Computed values

## Na2SeCl2Br4 (No. 87)
WC results
remark: doubtful: it includes the strain energy of another functional's geometry
E_form: -0.96 eV/atom

## Ba2Ag4Sn3P (barium silver tin phosphide) (No. 115)
PET-OMAD-S (machine-learned potential) results
E_form: -0.37 eV/atom

## SnGeO4 (No. 65)
r2SCAN results
E_form: -1.83 eV/atom

## Hf-In compound Hf8In (No. 139)
r2SCAN results
E_form: -0.06 eV/atom

## Eu-Hg compound EuHg (No. 221), started as CsCl type
HSE06 results
remark: doubtful: it includes the strain energy of another functional's geometry
E_form: -0.53 eV/atom

## V-Mn-Ru compound V2MnRu3 (No. 123)
PBEsol results
remark: not the ground state
E_form: -0.16 eV/atom

## MgCu2GeSe4 (No. 82)
LDA results
E_form: -0.46 eV/atom

## Hf2ZrSn2Se10 (hafnium zirconium tin selenide) (No. 164)
rev-vdW-DF2 results
E_form: -0.94 eV/atom

## Au-Cu-In compound Au4CuIn5 (No. 156)
PBEsol results
E_form: -0.05 eV/atom

## Zr8Cr (I4/mmm)
mBEEF results
remark: doubtful: it includes the strain energy of another functional's geometry
E_form: 0.17 eV/atom

## CBrN (No. 44)
LDA results
E_form: 0.43 eV/atom
expt.: CBrN (Pmmn): formation enthalpy = 32.5 kcal/mol (298 K, alkaline hydrolysis calorimetry)

## ZrCo2Sb (zirconium cobalt antimonide) (No. 194)
PET-OMat-S (machine-learned potential) results
E_form: -0.39 eV/atom

## Al3In2As2Sb3 (No. 8)
PBEsol results
E_form: -0.17 eV/atom

## Mo2SSe3 (P3m1)
r2SCAN results
remark: doubtful: it includes the strain energy of another functional's geometry
E_form: -0.81 eV/atom

## Mg-Zn-La-In compound MgZnLa2In2 (No. 71)
optB86b-vdW results
remark: doubtful: it includes the strain energy of another functional's geometry
E_form: -0.35 eV/atom

## Ti6AlSnC2 (titanium aluminum tin carbide) (No. 225)
r2SCAN results
E_form: -0.69 eV/atom

## Nb4Sn4BiSb3 (niobium tin bismuth antimonide) (No. 107)
PET-OMat-S (machine-learned potential) results
E_form: -0.07 eV/atom

## InBiS2 (indium bismuth sulfide) (No. 15)
MACE-MPA-0 (machine-learned potential) results
E_form: -0.36 eV/atom

## Sn2Ge3Te5 (No. 166)
HSE06 results
remark: doubtful: it includes the strain energy of another functional's geometry
E_form: -0.11 eV/atom

## InGa3P2As2 (No. 8)
LDA results
E_form: -0.32 eV/atom

## Ti3NbAl2N2 (titanium niobium aluminum nitride) (No. 156)
AM05 results
remark: doubtful: it includes the strain energy of another functional's geometry
E_form: -1.26 eV/atom

## Ba-Au compound BaAu (No. 221)
BEEF-vdW results
E_form: -0.79 eV/atom

## ScTi5N6 (scandium titanium nitride) (No. 12)
PBEsol results
E_form: -1.97 eV/atom

## Mg3Zn2S2Te3 (No. 44)
PET-MAD-S 1.6 (machine-learned potential) results
E_form: -1.04 eV/atom